First-principles data

Formula; Symmetry; System; Theory; Remark; Result
In4WHf; F-43m; -; PBEsol; -; density of states within about 0.2 eV of the Fermi level 0.809 states/eV per atom
Al2Ta; P6/mmm; -; SevenNet-l3i5 (machine-learned potential); without LO-TO splitting; top optical phonon 402 cm⁻¹
HgZn2Se2Te; Cm; -; r2SCAN+D3(BJ); -; volume 26.2 Å³ per atom
Sr2BaBPO3; P6_3mc; -; PBEsol; -; "mean electronic relative permittivity 4.973; long-wavelength refractive index (mean over directions) 2.230; birefringence (extraordinary less ordinary index) -0.090"
Na2AgCl3; Immm; -2% biaxial strain in the (001) plane; PBEsol; -; lowest optical phonon at the zone centre (negative if imaginary) 59.81 cm⁻¹
Y2Ni2Te; P-6m2; +1% biaxial strain in the (0001) plane; AM05; -; density of states within about 0.2 eV of the Fermi level 1.203 states/eV per atom
TiGeO4; I-4m2; -; RPA@r2SCAN; -; energy of mixing from TiO2 and GeO2 in the I41/amd structure 23.74 meV/atom
Ag3SiF7; Cm; +3% biaxial strain in the (100) plane; DD-r2SCANH+SOC; -; calculated band gap 5.06 eV